Calculated properties

DFT-r2SCAN gives Ba3Rh(CN)3 (P6_3/m) a mean phonon frequency ⟨ω⟩ for Ba atoms of 85 1/cm, a mean phonon frequency ⟨ω⟩ for Rh atoms of 179 1/cm, a mean phonon frequency ⟨ω⟩ for C atoms of 686 1/cm and a mean phonon frequency ⟨ω⟩ for N atoms of 479 1/cm.

r2SCAN+rVV10 gives SrMg2As2 (P-3m1) a mean phonon frequency ⟨ω⟩ for Sr atoms of 113 1/cm, a mean phonon frequency ⟨ω⟩ for Mg atoms of 240 1/cm and a mean phonon frequency ⟨ω⟩ for As atoms of 149 1/cm.